## γ-YPS, point defect Ge$_\text{Si}$, 1 in 8
GW (G0W0 from r2SCAN) results
calculated widest gap in the density of states around E$_F$: 7.115 eV
calculated highest occupied to lowest unoccupied eigenvalue gap: 7.115 eV

## Ba$_2$NbO$_6$Tl in R$\bar{3}$, rhombohedral, neutral point defect Tl$_\text{Ba}$, 30-atom cell
PBEsol results
remark: doubtful: the moment doesn't fit the electron count, so bands are partly filled on this k-mesh
calculated widest gap in the density of states around E$_F$: 0.938 eV
calculated highest occupied to lowest unoccupied eigenvalue gap: 0.000 eV

## chalcopyrite-type CuN$_2$P, point defect Cr$_\text{P}$, 1 in 8
r2SCAN0 results
calculated widest gap in the density of states around E$_F$: 1.639 eV
calculated highest occupied to lowest unoccupied eigenvalue gap: 1.266 eV
net magnetic moment of the simulation cell (spin only): 1 μB
highest spin magnetic moment among all atomic sites: 1.630 μB

## O$_5$VY$_2$ in C2/c, monoclinic
AM05 results
calculated widest gap in the density of states around E$_F$: 3.095 eV
calculated highest occupied to lowest unoccupied eigenvalue gap: 0.000 eV